ordered Hf0.5Ti0.5O2 in P2_1
functional: DFT-PBEsol
length of lattice vector a: 4.834 Å
cell parameter along the b axis: 4.934 Å
c lattice constant: 5.087 Å

WMo2Si6 in C222
functional: DFT (LDA)
length of lattice vector a: 4.552 Å
cell parameter along the b axis: 7.878 Å
c lattice constant: 6.541 Å

AlSb2BiTe5 in P3m1
functional: rev-vdW-DF2
length of lattice vector a: 4.335 Å
c lattice constant: 17.35 Å

Pt3SSe5 in R3
functional: PBE+D3(BJ)
length of lattice vector a: 6.474 Å
c lattice constant: 14.44 Å
crystal density: 9.621 g/cm3
mean NN distance: 2.476 Å
average spacing between adjacent layers: 4.813 Å

ordered Mg0.25Zn0.75O in P3m1, point defect Ga_Zn (site 1 of 3), 1 in every 12 substituted
functional: DFT-PBE
length of lattice vector a: 3.296 Å
c lattice constant: 10.57 Å
average of the 4 shortest interatomic distances from the doping site: 1.920 Å
change in average atomic volume: 0.703 %

GaAl6 in R-3m, point defect Ge_Al (site 2 of 3), 1 in every 24 substituted
functional: DFT-PBEsol
length of lattice vector a: 2.865 Å
c lattice constant: 48.40 Å
average of the 12 shortest interatomic distances from the doping site: 2.862 Å
change in average atomic volume: 0.323 %

coesite (SiO2) in C2/c
functional: DFT-PBEsol
length of lattice vector a: 7.182 Å
cell parameter along the b axis: 12.45 Å
c lattice constant: 7.166 Å
lattice angle β of the conventional cell: 119.6 deg
experiment: a = 7.143, c = 12.36 Å (coesite, 296 K, monoclinic setting with gamma = 120 deg, X-ray diffraction, on the paper's own axes)

Ni4AgCuSn2 in R-3m, point defect Co_Ni (next to 1 Ag, 3 Cu, 6 Ni and 4 Sn), +1.6% biaxial strain in the (0001) plane (cubic {111}), 25% Co substitution
functional: DFT-PBE
length of lattice vector a: 4.370 Å
c lattice constant: 20.98 Å
average of the 14 shortest interatomic distances from the doping site: 2.813 Å
change in average atomic volume: -0.002 %